Calculated properties

With LAK on r2SCAN geometries, we obtain for an O atom (bonded to 3 In and 1 Ga; 2.82 Å from the defect) at an O vacancy (charge +2; the missing O was bonded to 4 In; nearest metals In at 2.4 Å, In at 2.4 Å, In at 2.6 Å, In at 2.7 Å and Ga at 3.3 Å) in amorphous phase of In-Ga-Zn-O with 3:2:1 cation stoichiometry (remark: such values missed their lab check; a learned potential made the glass; includes a lasting rearrangement of the glass) a C_Q(¹⁷O) of 1.69 MHz.
With LAK on r2SCAN geometries, we obtain for CdTe:Li (F-43m, N_Li = 2.3×10²⁰ cm⁻³, 1.56% of Cd sites) (regular array of uncharged dopant atoms, r2SCAN+rVV10-optimized cell of the undoped host, spin-orbit effects omitted) (remark: not checked against measurements) an energy shift of the top of the valence band on doping, with the cores of the host atoms lined up of 0.019 eV, a Bloch spectral weight of the VB edge of 98 %, a percentage contribution of lithium to the valence band maximum (VBM) of 0.1 %, a dopant-induced CB edge shift (host-core reference) of 0.041 eV, a remaining spectral weight at the bottom of the conduction band of 99 % and a Li share of the CB edge of 0.1 %.
Calculations on Sc solute at the Σ11 (332)/[1-10] symmetrical tilt grain boundary of bcc Mo (solute coverage of one atom per 0.93 nm²) with RPBE (remark: only its sign in r2SCAN was checked against measurements) yield a free-surface minus interface segregation energy per solute atom (Rice-Wang, negative = embrittling), with the solute at its as-cleaved surface site of -0.33 eV.
With DFT (PBEsol), we obtain for the band of the Al-O stretch of OH bonded to two Al (mixed with the bend of OH bonded to two Al; one mode per cell) at the reacting site after the step O-H* + (O)2HfCl2* → (O)3HfCl* + HCl (earlier: HfCl4 binds at O-H and loses Cl as HCl, then the grafted group loses Cl as HCl to another O-H) on hydroxyl-covered (0001) face of alpha-Al2O3 with 15.3 bridged OH groups/nm² (lateral cell size 1.4 nm²) (remark: such values missed their lab check in r2SCAN+rVV10; the product may have lower forms; less sure, as it couples to atoms that were held) a harmonic vibrational wavenumber ν̃ of 682 cm⁻¹.
With HISS, we obtain for the C-F pair (C_{Si}–F_{C}) in 4H-carborundum (hexagonal Si site plus cubic (k) C site, M(q = +2) = 1 μ_B, M(q = +1) = 0 μ_B) (remark: may be a broken-symmetry spin state; one vibration describes it poorly; such values missed their lab check) a S (q = +2, from the q = +1 geometry) of 21, a ħω_eff, charge state q = +2, along the +2/+1 configuration coordinate of 33 meV, a S (q = +1, from the q = +2 geometry) of 12, a ħω_eff, charge state q = +1, along the +2/+1 configuration coordinate of 42 meV and a PL band width W(0 K) for hole capture by the +1 state of 0.33 eV.
With DFT (r2SCAN), we obtain for the B-N pair (B_{N}–N_{B}) in hexagonal boron nitride (at the measured lattice, charge 0, C1 but nearly Cs symmetry, local vibrational mode: the only one, shared by the defect's B and N) a ν_harm(¹⁵N) − ν_harm(¹⁴N) for isotopic substitution of the defect N of -23.0 cm⁻¹ and a harmonic vibrational frequency shift on substituting ¹⁰B for the defect's ¹¹B of 42.8 cm⁻¹.
Calculations on the etch reaction SnF4(s) + 3 HNMe2(g) → SnF(NMe2)3(g) + 3 HF(g) of bulk SnF4 crystal (space group I4/mmm) with ωB97M-V//r2SCAN+rVV10 (remark: only r2SCAN+rVV10 has a lab check's verdict) yield an overall energy of reaction per atom etched of 3.35 eV.
With RPBE-D3//r2SCAN+rVV10, we obtain for H2O2 precursor or reactant on an unpassivated monoclinic HfO2(001) surface (not dissociated, surface concentration 0.95E14 cm-2) (remark: the surface is metastable, as it has a lower form; at best metastable, as a reacted form is lower in r2SCAN+rVV10; a bond of the surface opens) an E_ads (negative for stable adsorption) of -1.25 eV.
With optB88-vdW//rev-vdW-DF2, we obtain for Ru(CH3)Cp(CO)2 adsorbed on Ru(0001) precovered with 10.1 O per nm² (simulation cell of 1.59 nm² in the surface plane) (remark: the same calculation in rev-vdW-DF2 missed its lab check on clean surfaces; it may split as it lands) an adsorption energy penalty vs. the clean surface (positive = weaker binding) of 1.44 eV.
With DFT (r2SCAN), we obtain for intragranular diffusion of Ru in bulk Rh (remark: this method missed its lab check; not relaxed in its magnetic state) a total activation energy for diffusion of 3.91 eV.
Calculations on the Mg-Ga pair (Mg_{Ga}–Ga_{i}) in monoclinic gallium sesquioxide (ground-state configuration in each charge state) with hybrid DFT (HSE06) (remark: not checked against measurements) yield a formation energy relative to the unstrained crystal at -1.5% hydrostatic volume strain, defect charge 0 of 408 meV, a formation energy relative to the unstrained crystal at +1.5% hydrostatic volume strain, defect charge 0 of -396 meV, a change in defect formation energy at -2% biaxial strain in the (001) plane for charge state 0 of 310 meV, a change in defect formation energy at -1% strain under uniaxial stress along [100], charge state 0 of 96 meV and a change in defect formation energy at +1% strain under uniaxial stress along [100], charge state 0 of -92 meV.
Calculations on the N-vacancy pair (N_{O}–V_{O}) in rhombohedral lanthanum aluminium oxide (ground-state configuration in each charge state) with DD-r2SCAN (remark: its two charges lie on unlike sites or axes; not checked against measurements) yield a (0/+1) level relative to the valence band maximum of 4.22 eV.
Calculations on SiF3NH2 + NH3 → SiF2(NH2)2 + HF (gas-phase protonolysis) with transition-state theory with Eckart tunneling on r2SCAN-D4//ωB97X-D3(BJ) (remark: the same calculation in ωB97M-V missed its lab check on rates) yield a log10 of the high-pressure-limit rate constant (cm³ molecule⁻¹ s⁻¹) at 100 °C of -25.3, a log10 of the high-pressure-limit rate constant (cm³ molecule⁻¹ s⁻¹) at 200 °C of -23.0, a log10 of the high-pressure-limit rate constant (cm³ molecule⁻¹ s⁻¹) at 300 °C of -21.4 and a log10 of the high-pressure-limit rate constant (cm³ molecule⁻¹ s⁻¹) at 400 °C of -20.2.
Calculations on an O vacancy near the interface of HfO2 on Ga-terminated GaAs(001) (0.4 Å into the amorphous HfO2 from interface 2, the lower cation-terminated (001) face of GaAs against HfO2, at a site bonded to 2 Ga + 1 Hf) with hybrid DFT (HSE06) (remark: one site in one model; one charge is only metastable; this method missed its lab check) yield a +1/0 CTL relative to the GaAs VBM of -0.22 eV, a (+1/0) charge transition level below the CBM of GaAs of 1.47 eV, a thermodynamic transition level ε(+1/0) relative to the valence band maximum of amorphous HfO2 of 1.97 eV, a trap level (+1/0) below EC of a-HfO2 of 3.58 eV, a 0/-1 CTL relative to the GaAs VBM of 1.78 eV and a (0/-1) charge transition level below the CBM of GaAs of -0.53 eV.
Calculations on Pt on Ge's site in rutile GeO2 (space group P42/mnm) (charge +1, spin 1/2, about D2h symmetry, nucleus: O with 3 Ge at 1.88 to 1.90 Å, 3.92 Å from the atom with the most spin, mean of 8 alike) with r2SCAN on HSE06 geometries (remark: in a test radical the isotropic part was over 25% off the all-electron value) yield a ¹⁷O Fermi contact term of -0.68 MHz and a uniaxial hyperfine constant b of the oxygen-17 nucleus (A∥ = a + 2b) of -1.25 MHz.
Calculations on Mg/W co-substituted wurtzite GaN with cation-site fractions of 6.25% Mg and 2.08% W (stress-free, single Ga44Mg3WN48 special quasirandom structure, lowest-barrier path found without constraints for polarization reversal in 48 formula units) with DFT (PBEsol) (remark: not checked against measurements) yield a barrier height for polarization switching of 100.4 meV per formula unit.
With rev-vdW-DF2 on r2SCAN+rVV10 geometries, we obtain for single Re atom on freestanding InSe monolayer with one Se vacancy in the top Se layer (remark: not checked against measurements; assumes that the spin changes freely; leaving the opening costs more) an energy barrier for passing through the monolayer from its lowest-energy site of 2.65 eV.
With rev-vdW-DF2 on r2SCAN+rVV10 geometries, we obtain for the reaction Si-O + H2 → Si-H + H-O of one molecule with one Si-O bond in Si30B8O72 glass (a borosilicate with cation ratio B:Si = 4:15) (at the bond with the lowest-energy activated complex found) (remark: barely checked against measurements; the glass is a bond-switching model; probably about 0.2 eV too low, to judge by coupled cluster on molecules) a ΔE‡ relative to the molecule's lowest minimum beside the bond of 1.99 eV.
Calculations on SiHBr2* → SiBr2* + H* on the Sc/Si-terminated ScSi(010) surface (lattice constants c < a < b) with harmonic transition-state theory on r2SCAN+rVV10//rev-vdW-DF2 (remark: the same calculation in rev-vdW-DF2 missed its lab check on barriers; an adsorbate has partly split; only an estimate, as no saddle converged) yield a lg(k_fwd/s⁻¹) at 200 °C of 11.3, a lg(k_fwd/s⁻¹) at 300 °C of 11.7 and a lg(k_fwd/s⁻¹) at 400 °C of 12.0.
Calculations on the aqueous cleavage of the Si-O bond of SiF3-OAl(OH)2(H2O) (a cluster model of a silicate of Al) by water (3 further explicit waters, in pure water, associative path) with ωB97M-V/C-PCM//B3LYP-D4 (remark: this method missed its lab check; the metal has fewer neighbors than in many solids, so may react far more easily than its film; the metal may hold too few waters; forms with a further bridge, which can be much lower, were left out) yield an effective activation Gibbs energy at 25 °C (maximum rise above the lowest preceding minimum, reactants included) of 38.8 kJ mol⁻¹ and a log10 k (Eyring, per bond, k in s⁻¹, 25 °C, pure water) of 6.0.
Calculations on a monolayer of NbOI2-type NbOFCl (Cl and F on alternate bridges, with the metals paired across Cl) (undisplaced configuration, polar-phase lattice constants) with HSE06 on r2SCAN+rVV10 geometries (remark: not checked against measurements) yield a total energy with respect to the polar structure of 55.63 meV per 8-atom cell.
With PBEsol (partly with r2SCAN force constants) + T-matrix and Boltzmann transport, we obtain for the P interstitial (P_{i}) in beta-trisilicon tetranitride (q = +2, 1 unpaired spin, defect density 1e20 cm⁻³, without phonon-carrier scattering) (remark: the same calculation in r2SCAN missed its lab check on dopants that give free carriers; the defect's scattering is probably a little low; leaves out scattering by the defect's spin or reorientation; this method makes the pure crystal's conductivity far too high) a mean phonon-defect scattering rate τ⁻¹ at a frequency of 2 THz of 1.7 ns⁻¹, a mean phonon-defect scattering rate τ⁻¹ at a frequency of 3 THz of 19 ns⁻¹, a mean phonon-defect scattering rate τ⁻¹ at a frequency of 4 THz of 110 ns⁻¹, a mean phonon-defect scattering rate τ⁻¹ at a frequency of 6 THz of 93 ns⁻¹, a mean phonon-defect scattering rate τ⁻¹ at a frequency of 8 THz of 120 ns⁻¹ and a mean phonon-defect scattering rate τ⁻¹ at a frequency of 12 THz of 96 ns⁻¹.
With LAK on r2SCAN geometries, we obtain for an In atom (bonded to 5 O; 3.98 Å from the defect) at an O vacancy holding two H (charge +2; as one H on metal and a hydroxyl; the missing O was bonded to 1 In and 2 Ga; nearest metals Ga at 1.8 Å, In at 2.2 Å, Ga at 2.5 Å, Ga at 3.4 Å and Ga at 3.8 Å) in amorphous phase of In-Ga-Zn-O with 2:3:1 cation stoichiometry (remark: such values missed their lab check, which had only other elements; a learned potential made the glass) a ¹¹⁵In quadrupolar coupling constant C_Q of 209 MHz.
Calculations on N2H4* → 2 NH2* on Cp-precovered Ir(111) (1.9 Cp/nm²) (simulation cell of 1.61 nm² in the surface plane) with optB88-vdW//rev-vdW-DF2 (remark: the same calculation in rev-vdW-DF2 missed its lab check on clean surfaces' barriers; the layer has a lower arrangement that the search missed) yield an activation barrier relative to the adsorbed reactant of 0.40 eV.